Calculated properties

optB88-vdW predicts that monoclinic W3MoS2Se6 in #8 has a calculated widest gap near the Fermi level of 0.946 eV and a calculated gap between filled and empty levels of 0.946 eV.
PET-OMat-S (machine-learned potential) gives a neutral Pd-on-Si antisite in BaPdSnSi2 in I4mm (25-atom cell, from the pure elements) a defect formation energy of -0.26 eV.
HSE06+D3 gives a sheet of InGaSeTe in P63mc (3 layers) a calculated smallest direct gap of 1.414 eV.
N12 predicts that the (0 1 0) surface of monoclinic K3LaF6 in #12 (13.3 Å slab) has an ionization potential of 7.31 eV.
optPBE-vdW predicts that a thin film exposing the (100) face of Zr2ZnIn (approximately 11 Å in thickness, {110}-oriented with respect to the parent tetragonal axes) has a density of states within about 0.2 eV of the Fermi level of 1.015 states/eV per atom.
PBEsol predicts that the (11-20) surface of trigonal SrNiTeO6 in #149 (5.0 Å slab) has a net moment of 0.22 μB per atom.
EV93 gives the (010) surface of HgZnS2 in Pna21 (4.0 Å film) an electron affinity of 3.33 eV.
r²SCAN+SOC gives a neutral native strontium interstitial (Sr_i) in orthorhombic Sr2Au in #58 (gold-rich, 24 atoms/cell) (remark: doubtful: it includes the strain energy of another functional's geometry) a defect formation energy of 1.68 eV.
HSE06 predicts that the (0 1 0) surface of monoclinic SrCuBiSe3 in #11 (6.1 Å slab) has a mean distance to the nearest neighbour of 2.616 Å, a distance between the film's outermost nuclei of 4.740 Å and a shortest distance between two atoms of 2.380 Å.
LDA predicts that a zinc substitutional on indium (Zn_In) in rhombohedral Mg2In3GaO8 in #166 (1 of 12 replaced) has a net spin moment of the cell of 1 μB and a largest spin moment on one atom of 0.114 μB.
r2SCAN predicts that the (0 1 0) surface of monoclinic Pb3Zn2S2Te3 in #8 (6.1 Å slab) has an ionization potential of 5.10 eV.
r²SCAN+D3(BJ) predicts that the (0 0 1) surface of tetragonal Sc2GaSn3 in #141 (22.6 Å slab) has a surface energy of 1.13 J/m².